Calculated properties

r²SCAN and r²SCAN+rVV10 run on rhombohedral YBiSe₃ (space group R3m, no. 160) finished: high-frequency relative permittivity = 9.58, ε0 − ε∞ = 17.9, refraction index = 3.09, birefringence = 0.565, normal-incidence reflectance below the band gap = 0.262, αel = 25.2 Å³ per formula unit
r2SCAN meta-GGA run on orthorhombic Ba₅(BO₃)₃Cl (space group C222₁, no. 20) finished: elastic stiffness C11 = 130 GPa, elastic stiffness C12 = 44.5 GPa, elastic stiffness C13 = 52.4 GPa, elastic stiffness C22 = 94.6 GPa, elastic stiffness C23 = 50.9 GPa, elastic stiffness C33 = 95.4 GPa
r²SCAN+U run on triclinic Ba₂Co(AsO₄)₂ (space group P1̄, no. 2) finished: rms displacement u_rms of As along [100] at T = 298 K = 0.078 Å, root mean square displacement (RMSD) of As along the crystallographic b axis at 298 K = 0.089 Å, As c-axis RMS displacement at 298 K = 0.084 Å, rms displacement u_rms of O along [100] at T = 298 K = 0.110 Å, root mean square displacement (RMSD) of O along the crystallographic b axis at 298 K = 0.118 Å, O c-axis RMS displacement at 298 K = 0.113 Å
r2SCAN meta-GGA run on rhombohedral Mg₂InSbO₆ (space group R3, no. 146) finished: highest thickness-shear piezoelectric coupling K² = 1.3 %, largest effective transverse piezoelectric coefficient of a clamped film = 0.45 C/m², maximum piezoelectric energy-harvesting figure of merit (FOM) = 2.3 GPa
HSE06 + spin-orbit coupling run on SnP2O7 (space group P-1), holes (remark: The holes are so heavy that they may hop rather than move in bands, which the calculation assumes) finished: maximum power factor per unit relaxation time (PF/τ) at 300 K = 7.5 ×10¹⁰ W/(m K² s), maximum power factor per unit relaxation time (PF/τ) at 600 K = 9.9 ×10¹⁰ W/(m K² s), maximum power factor per unit relaxation time (PF/τ) at 900 K = 9.9 ×10¹⁰ W/(m K² s)
r²SCAN + spin-orbit coupling run on Tl2Sr(SeO4)2 (space group R-3m), holes finished: Seebeck coefficient α for a doping density of 1e+18/cm³ at 900 K = 864 uV/K, Seebeck coefficient α for a doping density of 1e+19/cm³ at 900 K = 666 uV/K, Seebeck coefficient α for a doping density of 1e+20/cm³ at 900 K = 467 uV/K, Seebeck coefficient α for a doping density of 1e+21/cm³ at 900 K = 267 uV/K
r²SCAN+rVV10 run on monoclinic RbK₂TlI₄ (space group P2/m, no. 10) finished: max. phonon frequency = 138 1/cm, highest Γ-point LO phonon wavenumber = 138 1/cm, phonon band center = 68 1/cm, Debye temperature θD from the average phonon frequency = 130 K, widest gap in the phonon density of states = 7 1/cm, zero-point energy (ZPE) = 12.6 meV/atom
r²SCAN and r²SCAN+rVV10 run on monoclinic Mg₃Se₂S (space group Cc, no. 9) finished: frequency of the highest polar LO mode = 388 1/cm
r²SCAN and HSE06 run on monoclinic SrGeRuO₅ (space group C2/c, no. 15) finished: high-frequency relative permittivity = 5.52, ε0 − ε∞ = 9.04, refraction index = 2.35, birefringence = 0.858, normal-incidence reflectance below the band gap = 0.162, αel = 14.7 Å³ per formula unit
r²SCAN+rVV10 and r²SCAN run on Al2S3 (space group Cmc21) finished: elastic stiffness C11 = 144 GPa, elastic stiffness C12 = 18.9 GPa, elastic stiffness C13 = 38.1 GPa, elastic stiffness C22 = 42.1 GPa, elastic stiffness C23 = 8.9 GPa, elastic stiffness C33 = 179 GPa
r²SCAN + spin-orbit coupling run on monoclinic CrP₂ (space group C2/m, no. 12), CB electrons (remark: The undoped crystal's own electrons and holes change the coefficient by 10 μV/K or more up to 10²¹ per cm³ at 300 K, up to 10²¹ at 600 K and up to 10²¹ at 900 K, and the second set's often at heavier doping and lower temperature too. Those values, of which some even have their sign reversed, hang on the overlap, and on giving electrons and holes the same relaxation time. r2SCAN can close a real gap. HSE06 gives these bands no gap) finished: Seebeck coefficient α for a doping density of 1e+18/cm³ at 600 K = 17 uV/K, Seebeck coefficient α for a doping density of 1e+19/cm³ at 600 K = 17 uV/K, Seebeck coefficient α for a doping density of 1e+20/cm³ at 600 K = 17 uV/K, Seebeck coefficient α for a doping density of 1e+21/cm³ at 600 K = 15 uV/K
r2SCAN meta-GGA run on Na3Ca3GaP4 (space group P63mc) (remark: signs depend on the cell's orientation) finished: Pockels coefficient r13 = 2.58 pm/V, Pockels coefficient r33 = -2.37 pm/V, Pockels coefficient r51 = 1.98 pm/V
r²SCAN + spin-orbit coupling run on orthorhombic Cs₂Pd₃Se₄ (space group Fmmm, no. 69), holes in the valence band (remark: The undoped crystal's own electrons and holes change the coefficient by 10 μV/K or more up to 10¹⁸ per cm³ at 900 K, and the second set's often at heavier doping and lower temperature too. Those values hang on the gap, and on giving electrons and holes the same relaxation time. r2SCAN usually makes a gap too narrow. HSE06 gives these bands a gap of 1.80 eV) finished: maximum power factor per unit relaxation time (PF/τ) at 300 K = 12 ×10¹⁰ W/(m K² s), maximum power factor per unit relaxation time (PF/τ) at 600 K = 16 ×10¹⁰ W/(m K² s), maximum power factor per unit relaxation time (PF/τ) at 900 K = 16 ×10¹⁰ W/(m K² s)
r2SCAN meta-GGA run on rhombohedral Ca₂AgRuO₆ (space group R3, no. 146) (remark: without LO-TO splitting) finished: highest Γ-point phonon frequency = 599 1/cm
r²SCAN+U run on orthorhombic NbMoO₄ (space group Cmmm, no. 65) finished: net magnetization = 0.00 μB/atom
r2SCAN meta-GGA run on monoclinic RbZn(SO₄)Cl (space group P2₁/c, no. 14) finished: vibrational Helmholtz free energy at 50 K = 71 meV/atom, vibrational Helmholtz free energy at 100 K = 67 meV/atom, vibrational Helmholtz free energy at 200 K = 50 meV/atom, vibrational Helmholtz free energy at 298 K = 26 meV/atom, vibrational Helmholtz free energy at 600 K = -83 meV/atom, vibrational Helmholtz free energy at 1000 K = -282 meV/atom
r²SCAN+U run on orthorhombic MgCrBO₄ (space group Pnma, no. 62) finished: average Mg vibrational frequency ωav = 329 1/cm, average Cr vibrational frequency ωav = 330 1/cm, average B vibrational frequency ωav = 805 1/cm, average O vibrational frequency ωav = 541 1/cm
r²SCAN+rVV10 run on orthorhombic BaCaZnP₂ (space group Cmc2₁, no. 36), for T = 300 K finished: κL = 2.9 W/(m·K), isotope-pure lattice thermal conductivity (LTC) = 2.9 W/(m·K), lattice thermal conductivity κL for 100 nm grains = 1.9 W/(m·K), phonon thermal diffusivity = 1.8 mm²/s, isochoric volumetric heat capacity = 1.58 MJ/(m³ K), anharmonic phonon linewidth as a percentage of phonon frequency (weighted by heat capacity) = 2.1
r2SCAN meta-GGA run on triclinic ordered Hf₀.₇₅Zr₀.₂₅O₂ (space group P1, no. 1) finished: mean CLTE (1300 K) = 8.5 ×10⁻⁶ K⁻¹
r²SCAN+rVV10 run on vacancy-ordered double perovskite Rb₂PdBr₆ finished: root-mean-square displacement of Rb along one axis at 298 K = 0.171 Å, root-mean-square displacement of Pd along one axis at 298 K = 0.118 Å, root-mean-square displacement of Br along one axis at 298 K = 0.165 Å
r2SCAN meta-GGA run on Y2Fe2Si2C (space group C2/m) finished: rms displacement u_rms of Si along [100] at T = 298 K = 0.075 Å, root mean square displacement (RMSD) of Si along the crystallographic b axis at 298 K = 0.064 Å, Si c-axis RMS displacement at 298 K = 0.071 Å, rms displacement u_rms of C along [100] at T = 298 K = 0.067 Å, root mean square displacement (RMSD) of C along the crystallographic b axis at 298 K = 0.073 Å, C c-axis RMS displacement at 298 K = 0.078 Å
r²SCAN + spin-orbit coupling run on tetragonal Ba₂ZnF₆ (space group I4/mmm, no. 139), holes in the valence band finished: Seebeck coefficient α for a doping density of 1e+18/cm³ at 600 K = 835 uV/K, Seebeck coefficient α for a doping density of 1e+19/cm³ at 600 K = 636 uV/K, Seebeck coefficient α for a doping density of 1e+20/cm³ at 600 K = 438 uV/K, Seebeck coefficient α for a doping density of 1e+21/cm³ at 600 K = 235 uV/K
r²SCAN+rVV10 run on orthorhombic LiSrBi (space group Pnma, no. 62), for T = 600 K finished: κL along a in a single 100 nm grain = 1.0 W/(m·K), κL along b in a single 100 nm grain = 1.2 W/(m·K), lattice contribution to the thermal conductivity along c within one grain of size 100 nm = 0.78 W/(m·K)
r²SCAN and HSE06 run on monoclinic Ba₂Cu(AsO₄)₂ (space group C2/m, no. 12) finished: high-frequency relative permittivity = 2.81, ε0 − ε∞ = 4.14, refraction index = 1.68, birefringence = 0.071, normal-incidence reflectance below the band gap = 0.064, αel = 20.1 Å³ per formula unit
r2SCAN meta-GGA run on hexagonal La₃CoGaS₇ (space group P6₃, no. 173), for T = 300 K finished: third- to second-order force ratio F3/F2 in percent at classical thermal displacements = 19, Γ_4ph as a percentage of Γ_total for heat-carrying phonons = 7, percentage contribution of tunneling to thermal conductivity = 18
r2SCAN meta-GGA run on tetragonal Zn₂GeSe₄ (space group I4̄2m, no. 121), for T = 600 K finished: cutoff frequency for 50% of the phonon heat transport in 100 nm grains = 45 1/cm, cutoff frequency for 90% of the phonon heat transport in 100 nm grains = 84 1/cm
r²SCAN + spin-orbit coupling run on antiperovskite Li₃OBr (space group Pm3̄m, no. 221), holes in the valence band finished: Seebeck coefficient α for a doping density of 1e+18/cm³ at 900 K = 861 uV/K, Seebeck coefficient α for a doping density of 1e+19/cm³ at 900 K = 663 uV/K, Seebeck coefficient α for a doping density of 1e+20/cm³ at 900 K = 465 uV/K, Seebeck coefficient α for a doping density of 1e+21/cm³ at 900 K = 272 uV/K
r2SCAN meta-GGA run on pyrochlore Dy₂Sn₂O₇, for T = 300 K finished: κL = 3.6 W/(m·K), isotope-pure lattice thermal conductivity (LTC) = 3.7 W/(m·K), lattice thermal conductivity κL for 100 nm grains = 2.3 W/(m·K), phonon thermal diffusivity = 1.4 mm²/s, isochoric volumetric heat capacity = 2.53 MJ/(m³ K), anharmonic phonon linewidth as a percentage of phonon frequency (weighted by heat capacity) = 3.7
r²SCAN+U run on ErMnO3 (space group Pnma), at 300 K finished: κL along a in a single 100 nm grain = 3.2 W/(m·K), κL along b in a single 100 nm grain = 4.4 W/(m·K), lattice contribution to the thermal conductivity along c within one grain of size 100 nm = 3.6 W/(m·K)
r2SCAN meta-GGA run on tetragonal Y₂Zr₂O₅Se₂ (space group I4/mmm, no. 139) finished: high-frequency relative permittivity = 5.40, ε0 − ε∞ = 12.0, refraction index = 2.32, birefringence = 0.079, normal-incidence reflectance below the band gap = 0.159, αel = 27.2 Å³ per formula unit
r2SCAN meta-GGA run on AgSO3F (space group P21) (remark: signs depend on the cell's orientation) finished: piezoelectric coefficient e14 = 0.02 C/m², piezoelectric coefficient e16 = 0.04 C/m², piezoelectric coefficient e21 = 0.04 C/m², piezoelectric coefficient e22 = 0.03 C/m², piezoelectric coefficient e23 = -0.05 C/m², piezoelectric coefficient e25 = 0.01 C/m²
r2SCAN meta-GGA run on α-ZrSi (space group Pnma, no. 62) finished: thermal pressure slope ∂Pth/∂T along a at 300 K = 3.3 MPa/K, thermal pressure slope ∂Pth/∂T along b at 300 K = 3.3 MPa/K, c-axis thermal pressure coefficient at 300 K = 3.2 MPa/K